FeNbO₆PbSr (space group F-43m) | PBEsol (remark: not the ground state) | minimum optical phonon frequency ω_min at the Γ point (imaginary modes negative) -125.0 cm⁻¹